Simulation summary

At the HSE level, a neutral Rb-on-Ca antisite in Rb2CaMgBi2 in P-4m2 (24-atom cell) shows a calculated widest gap near the Fermi level of 0.460 eV, a calculated gap between filled and empty levels of 0.000 eV, a net spin moment of the cell of 1 μB and a largest spin moment on one atom of 0.147 μB.